First-principles data

When the band of the bend of OH bonded to In (mixed with the torsion of OH bonded to Si; the lower in wavenumber of 2 such; one mode per cell) at the reacting site after the step In-O-H* + HfCl4 → In-O-HfCl3* + HCl (earlier: InMe3 binds at O-H and loses Me as CH4, then H2O replaces the grafted group's Me with OH, releasing CH4 (twice)) on SiO₂(101) (α-cristobalite, 4.9 single silanols/nm²) (1.6 nm² supercell) is calculated with GGA-PBEsol (remark: not checked against measurements; another conformer than in r2SCAN+rVV10; the product may have lower forms), the I_IR per cell (E ⊥ surface) is 1.3 km/mol.